At the RPA+rSE@PBEsol//r²SCAN+rVV10 level, CH<sub>4</sub> adsorbed on Si(100)-(2×1) with one OH and one H per dimer, all OH on the same side of the row (intact molecule, surface coverage 0.85 nm^-2) (remark: not checked against measurements) shows an adsorption energy, negative when adsorption is favourable of -0.13 eV.
According to r²SCAN+rVV10, H<sub>2</sub>O on hydroxylated α-Al<sub>2</sub>O<sub>3</sub>(0001) with 15.3 bridging OH per nm² (intact molecule, surface coverage 0.73 nm^-2) (remark: not checked against measurements) has an adsorption energy, negative when adsorption is favourable of -0.70 eV.
According to rev-vdW-DF2, CoCp(CO)2 adsorbed on bare W(110) (intact molecule, surface coverage 0.88 nm^-2) (remark: the same calculation in r2SCAN+rVV10 missed its lab check; at best metastable, as a reacted form is lower in r2SCAN+rVV10) has an adsorption energy, negative when adsorption is favourable of -4.15 eV.
According to RPBE-D3//r²SCAN+rVV10, SiHMe3 adsorbed on hydroxylated anatase TiO2(001), with 4.7 terminal OH per nm² (intact molecule, surface coverage 0.78 nm^-2) (remark: not checked against measurements; the real surface's reconstruction is left out) has an adsorption energy, negative when adsorption is favourable of -0.57 eV.
At the HSE06-D3//r²SCAN+rVV10 level, pyridine adsorbed on hydroxylated wurtzite ZnO(0001), with 5.6 bridging OH per nm² (intact molecule, surface coverage 0.92 nm^-2) (remark: not checked against measurements; the slab has an unscreened polarization field; a bond of the surface opens) shows an adsorption energy, negative when adsorption is favourable of -0.87 eV.
At the r²SCAN+rVV10 level, Hf(MeCp)2Me(OMe) adsorbed on bare RuO2(110) (coverage 0.85 per nm², intact) (remark: this method missed its lab check; partly dissociated, with a bond stretched by over 18%; the slab's magnetism is unchecked; the slab's magnetism is probably much exaggerated; at best metastable, as a reacted form is lower in r2SCAN+rVV10; a bond of the surface opens) shows an adsorption energy, negative when adsorption is favourable of -2.77 eV.
According to rev-vdW-DF2//r²SCAN+rVV10, Pt(MeCp)Me3 adsorbed on Si0.5Ge0.5(100), with OH on each dimer's Si and H on its Ge, on alternate sides of the row (intact molecule, surface coverage 0.82 nm^-2) (remark: not checked against measurements; one random arrangement of the alloy) has an adsorption energy, negative when adsorption is favourable of -0.68 eV.
According to r²SCAN+rVV10, aniline adsorbed on 4H-SiC(0001), with one OH on each top Si atom (intact molecule, surface coverage 1.02 nm^-2) (remark: not checked against measurements; an idealized termination) has an adsorption energy, negative when adsorption is favourable of -0.64 eV.
According to rev-vdW-DF2, ZnEt2 adsorbed on bare cubic TaN(100), distorted (intact molecule, surface coverage 0.65 nm^-2) (remark: the same calculation in r2SCAN+rVV10 missed its lab check; the thin slab distorts; the surface is metastable, as it has a lower form) has an adsorption energy, negative when adsorption is favourable of -1.05 eV.
According to RPBE//rev-vdW-DF2, CH<sub>3</sub>OH adsorbed on the Rh(111) surface precovered with 7.0 × 10^14 Cl atoms/cm² (supercell area of 1.01 nm²) (remark: the same calculation in rev-vdW-DF2 missed its lab check on clean surfaces) has a surface binding energy of the adsorbate, E<sub>b</sub> (negative if bound) of 0.41 eV and an E<sub>ads</sub> − E<sub>ads</sub>(clean surface), positive if weaker of 0.44 eV.
According to r²SCAN+rVV10//rev-vdW-DF2, Ru(CH2CHCHCH2)(PhEt) adsorbed on Ru(0001) precovered with 7.5 H per nm² (1.59 nm² cell, PhEt: ethylbenzene) (remark: the same calculation in rev-vdW-DF2 missed its lab check on clean surfaces) has a surface binding energy of the adsorbate, E<sub>b</sub> (negative if bound) of -3.62 eV and an E<sub>ads</sub> − E<sub>ads</sub>(clean surface), positive if weaker of 0.30 eV.
At the r²SCAN+rVV10 level, RuCp2 adsorbed on aminated monoclinic HfO2(001), with 3.8 bridging NH2 and 3.8 bridging OH per nm² (intact molecule, surface coverage 0.95 nm^-2) (remark: not checked against measurements; the surface is metastable, as it has a lower form) shows an adsorption energy, negative when adsorption is favourable of -0.70 eV.